the reaction Ru(cod)(CO)3(g) + 9/16 chd(g) → Ru(s) + 0.9062 cod(g) + 15/16 C6H6(g) + 3/2 CO2(g) (chd: 1,3-cyclohexadiene, cod: 1,5-cyclooctadiene) was studied in ωB97M(2) with measured sublimation enthalpies (remark: the same calculation in ωB97M-V missed its lab check), where its reaction enthalpy at 298 K equals -0.65 eV.
the reaction WH2Cp2(g) + 5 N2H4(g) → W(s) + 10 HCN(g) + 11 H2(g) was studied in ωB97M(2) with measured sublimation enthalpies (remark: the same calculation in ωB97M-V missed its lab check), where its reaction enthalpy at 298 K equals 6.87 eV.
Within ωB97M(2) with measured sublimation enthalpies, the reaction 1/3 [CuCl]3(g) + 1/2 CH3CH2OH(g) → Cu(s) + 1/2 CH3CHO(g) + HCl(g) (remark: the same calculation in ωB97M-V missed its lab check) is found to have a reaction enthalpy at 298 K of 0.48 eV.
the reaction Pt(acac)2(g) + 2 AlH3(N(CH3)3)(g) → Pt(s) + 2 AlH2(acac)(g) + 2 N(CH3)3(g) + H2(g) (acac: acetylacetonate) was studied in ωB97M-V with measured sublimation enthalpies (remark: this method missed its lab check), where its reaction enthalpy at 298 K equals -4.35 eV.
the reaction Sc(N(CH3)2)3(g) + SiH3N(CH3)2(g) → ScSi(s) + 4 CH3NCH2(g) + 7/2 H2(g) was studied in ωB97M-V with measured sublimation enthalpies and rev-vdW-DF2's formation energy of the solid (remark: this method missed its lab check), where its reaction enthalpy at 298 K equals 3.49 eV.
the reaction Ti(N(CH3)2)3Cp(g) + 4 SiH2I2(g) → TiSi2(s) + CpH(g) + 2 SiI4(g) + 3 CH3NCH2(g) + 5 H2(g) was studied in ωB97M-V with measured sublimation enthalpies and rev-vdW-DF2's formation energy of the solid (remark: this method missed its lab check), where its reaction enthalpy at 298 K equals 2.94 eV.